First-principles data

Q: What does ωB97M-V//ωB97X-D3(BJ) give for the gas-phase dissociation Sn(OH)4 → Sn(OH)3 + OH (remark: not checked against measurements)?
A: The bond dissociation energy D_0 is 3.74 eV.

Q: What does harmonic transition-state theory on r2SCAN+rVV10//rev-vdW-DF2 give for the decomposition of surface-bound CN to surface-bound carbon and nitrogen atoms on aluminum/nickel-terminated NiAl(110) (remark: the same calculation in rev-vdW-DF2 missed its lab check on barriers)?
A: The base-10 logarithm of the forward reaction rate constant in s⁻¹ at 200 °C is -8.8, the base-10 logarithm of the forward reaction rate constant in s⁻¹ at 300 °C is -5.1, the base-10 logarithm of the forward reaction rate constant in s⁻¹ at 400 °C is -2.5 and the log10(k$_{rev}$/s⁻¹) at 300 °C, per site at unit coverages is -3.6.

Q: What does DFT (PBEsol) give for the jump of one host Si atom into a neighboring Si vacancy in Mo3Si (Pm-3n) (4.23 Å jump with fractional vector 0.5, 0.5, 0.5) (remark: not checked against measurements)?
A: The migration barrier is 7.20 eV.

Q: What does DD-r2SCAN give for the vacancy-vacancy pair (VGa–VN) in GaN (gallium(III) nitride) (net spin 2 μB at charge +2 and 1 μB at charge +1) (remark: such values missed their lab check)?
A: The ΔE$_{rel}$ at q = +2, initial geometry q = +1 is 0.57 eV, the S (q = +2, from the q = +1 geometry) is 14, the effective phonon energy ħΩ in charge state +2, along the +2/+1 configuration coordinate is 35 meV, the ΔE$_{rel}$ at q = +1, initial geometry q = +2 is 0.64 eV, the S (q = +1, from the q = +2 geometry) is 15 and the effective phonon energy ħΩ in charge state +1, along the +2/+1 configuration coordinate is 37 meV.

Q: What does HSE06 on r2SCAN geometries give for an O atom (bonded to 2 In and 2 Zn; 2.90 Å from the defect) at an O vacancy (charge 0; the missing O was bonded to 1 In, 1 Ga and 2 Zn; nearest metals Zn at 1.6 Å, Zn at 1.7 Å, In at 2.1 Å, Ga at 2.9 Å and Ga at 3.7 Å) in a-InGaZnO (In:Ga:Zn = 1:1:2) (remark: such values missed their lab check; a learned potential made the glass; includes a lasting rearrangement of the glass)?
A: The ¹⁷O C_Q is 2.61 MHz.

Q: What does ωB97X-D3(BJ) give for the prereaction complex for the insertion TaI$_5$(g) + SiF$_2$(g) → Ta(SiF$_2$I)I$_4$(g) (singlet)?
A: The r(Ta–I) of the scissile bond is 2.81 Å, the Mayer bond order for the tantalum–iodine bond that undergoes cleavage in the reaction is 0.77, the r(Ta–Si) for the bond made in the reaction is 3.45 Å, the Ta-Si Mayer bond order (bond formed by the reaction) is 0.03, the r(Si–I) for the bond made in the reaction is 2.81 Å and the Si-I Mayer bond order (bond formed by the reaction) is 0.53.

Task: estimate the rev-vdW-DF2//r2SCAN+rVV10 result for the reaction AlMe3 → AlMe2* + Me* (AlMe3 = trimethylaluminium) at a full inhibitor layer of aniline (bound by aniline → C6H6N* + ½ H2; 1.9 per nm²), less one molecule per cell, on bare Ru(0001) (1.57 nm² cell) (remark: not checked against measurements; other bonds change too).
Answer: E$_{TS}$ relative to the separated reactants -2.24 eV and energy of the adsorbed products relative to the separated reactants -2.49 eV

Q: What does DFT-LDA give for Hf-doped anatase TiO$_2$ (1 Hf replacing Ti per 16 f.u.) (stress-free, space group P-4m2, the ideal anatase cell's axes a ≤ b) (remark: not checked against measurements)?
A: The cell parameter a is 3.755 Å, the b-axis lattice constant is 3.755 Å, the length of lattice vector c is 9.539 Å and the cell volume per formula unit is 33.63 Å3.

Q: What does DFT (PBEsol) give for a 6-atom Cu cluster on a free monolayer of MoS2, with one top S in 16 missing (lowest form found, unreacted with the surface) (remark: the same calculation in r2SCAN+rVV10 missed its lab check)?
A: The E$_{form}$ per atom (vs. bulk metal) is 1.05 eV and the binding energy per atom relative to free atoms (positive = bound) is 3.03 eV.

Task: estimate the r2SCAN-D4//ωB97X-D3(BJ) result for the gas-phase ion-pair formation e⁻ + PhNMe2 → C8H10N⁺ (SMILES [CH2]N(C)c1ccccc1) + H⁻ + e⁻ (parent molecule: N,N-dimethylaniline) (remark: not checked against measurements).
Answer: thermochemical reaction threshold ΔE(0 K) 8.73 eV

Task: estimate the r2SCAN meta-GGA result for an O atom (bonded to 1 Ga and 3 Zn; 3.99 Å from the defect) at interstitial H (charge -1; as a hydroxyl; nearest metals Ga at 2.3 Å, Zn at 2.4 Å, Zn at 2.5 Å, Zn at 2.6 Å and Zn at 2.6 Å) in amorphous In-Ga-Zn oxide (In:Ga:Zn = 1:3:6) (remark: not checked against measurements; a learned potential made the glass; metals trap two of the electrons, and in HSE06 such forms are almost never as stable as charge +1; includes a lasting rearrangement of the glass; without the cell's charged background, about 0.2 eV higher per unit of positive charge; with the core hole its sign may differ).
Answer: initial-state O 1s core-level binding energy shift relative to the O average in the defect-free film -0.31 eV and ΔE$_B$(O 1s, initial state) with respect to the same site in the defect-free cell 0.17 eV

Q: What does transition-state theory on r2SCAN+rVV10 give for one CO molecule in a-SiN:H with 20 at.% H (Si$_{44}$N$_{62}$H$_{26}$ model) (at one cell's bottleneck, centred 1.47 Å from the nearest atom of the undisturbed glass, closest contact C to H 1.99 Å) (remark: not checked against measurements; the glass is a bond-switching model; for the intact gas, which may also react with the glass; what the saddle joins is unconfirmed; uncertain by an order of magnitude or more; a real film may be far more permeable)?
A: The log10 P at 25 °C for that cell (dilute-gas permeability P in mol/(m·s·Pa)) is -70.4, the log10 P at 200 °C for that cell (dilute-gas permeability P in mol/(m·s·Pa)) is -50.2 and the log10 P at 400 °C for that cell (dilute-gas permeability P in mol/(m·s·Pa)) is -39.9.